Computed values

[r2SCAN meta-GGA] NaLiB₂C₂ (space group P-3m1), 3:3 superlattice: direction-averaged hole mass mh (harmonic mean) = 0.555 m₀
[HSE06 hybrid DFT] Nb₂Mo₅W₅ (space group P2/c), 2:2 superlattice: calculated Eg = 0.0 eV
[HSE06 hybrid DFT] CsKBa₂Sb₂ (space group P-3m1), 1:1 superlattice: atomic volume = 41 Å^3/atom
[AM05] CoIr₂Si₂ (space group P-3m1): heat of formation = -0.6 eV per atom
[r2SCAN meta-GGA] LaCeAu₂Sb₂Bi₂ (space group Pmm2), 1:1 superlattice: density of states within about 0.4 eV of the Fermi energy = 0.477 states/eV per atom, spin polarization ratio near the Fermi energy = 30.85 %, largest local spin magnetic moment μ_spin = 0.864 Bohr magnetons
[DFT (PBEsol)] Sc₄AuAg₂Cd (space group R-3m): density of states within about 0.4 eV of the Fermi energy = 0.960 states/eV per atom
[DFT (PBEsol)] Ni2TeS6 (space group P-31m): atomic volume = 17 Å^3/atom
[r2SCAN meta-GGA] Ba₃SrCa₄Sn₂Si₂ (space group Pm), 1:1 superlattice (remark: doubtful): direction-averaged hole mass mh (harmonic mean) = 0.903 m₀
[r2SCAN+SOC] Hf2Ti2In2AlGa (space group Pmm2), 2 + 2 superlattice: atomic volume = 19 Å^3/atom
[DFT-LDA] Fe₆SiGe (space group Pm-3), 1:1 superlattice: magnetocrystalline anisotropy energy E_MCA (positive favors an easy axis) = 0.000 meV/atom, uniaxial magnetocrystalline anisotropy constant Ku (positive for easy axis) = 0.000 MJ/m³, orbital moment of the most magnetic element = 0.045 Bohr magnetons, Hill-averaged Poisson ratio = 0.301, longitudinal sound velocity vl (polycrystalline) = 6.447 km s⁻¹, polycrystalline shear wave velocity = 3.441 km s⁻¹
[r2SCAN+D3(BJ)] 3R-AgGaO₂: heat of formation = -1.4 eV per atom
[MACE-MPA-0+D3(BJ) (machine-learned potential)] ZnSnO₃, sheet, 2L, parallel, top-layer O over bottom-layer Zn: bilayer binding energy = 0.473 J m⁻²
[r2SCAN meta-GGA] HfRuGe (space group P-6m2): density of states within about 0.4 eV of the Fermi energy = 0.599 states/eV per atom
[DFT (PBEsol)] Fe2CoGe (space group F-43m): refractive index n (λ = 589 nm) = 2.868, refractive index n (λ = 193 nm) = 1.952, absorption index k at 193 nm = 1.862
[HSE06 hybrid DFT] TaTi (space group P-6m2), 3 + 3 superlattice: calculated Eg = 0.0 eV
[PET-OMat-S (machine-learned potential)] Sc₈FeRuCo₂ (space group P2₁2₁2), 2:2 superlattice: G_Hill = 19.53 GPa, Young's modulus (Voigt–Reuss–Hill average) = 54.36 GPa, Hill-averaged Poisson ratio = 0.392, longitudinal sound velocity vl (polycrystalline) = 4.876 km s⁻¹, polycrystalline shear wave velocity = 2.058 km s⁻¹, elastic-constant Debye temperature TD = 259.4 K
[DFT (PBEsol)] In₂AsP (space group P4/mmm), 1:1 superlattice: heat of formation = 0.0 eV per atom
[DFT (PBEsol)] CoNiGa₂ (space group P4/mmm), 3:3 superlattice: density of states within about 0.4 eV of the Fermi energy = 0.529 states/eV per atom, spin polarization ratio near the Fermi energy = 3.58 %, largest local spin magnetic moment μ_spin = 0.319 Bohr magnetons
[optPBE-vdW] HfZrNi₄Si₄ (space group Cmme), 2:2 superlattice: density of states within about 0.4 eV of the Fermi energy = 0.588 states/eV per atom
[r2SCAN meta-GGA] Cu₂GeS₃ (space group Imm2): lattice parameter a = 3.749 Å, cell parameter along the b axis = 11.10 Å, length of lattice vector c = 5.273 Å, theoretical density = 4.478 g/cm³, average distance from each atom to its closest neighbor = 2.246 Å, avg. distance from S to its 4 NNs = 2.283 Å [experiment: Cu2GeS3 (tetragonal ZnS-type): density 4.43 g/cm³ (X-ray)]
[PET-OMat-S (machine-learned potential)] Mn₄BC (space group P4/mcc), 1:1 superlattice: bulk modulus B0 = 248 GPa
[MACE-MPA-0 (machine-learned potential)] Pb3SnS2Te2 (space group Cm): maximum zone-centre phonon frequency ω_max of the modelled cell = 176.4 1/cm
[r2SCAN meta-GGA] HfTiZr2Ta4Ge4 (space group P4mm), 2 + 2 superlattice: density of states within about 0.4 eV of the Fermi energy = 0.468 states/eV per atom
[PBEsol+DMFT] CuAl2-type Ta₂Ni: largest long-lived d-shell local moment in the paramagnetic state = 0.051 Bohr magnetons, largest instantaneous d-electron local moment = 1.083 Bohr magnetons, mass enhancement m*/m = 1.052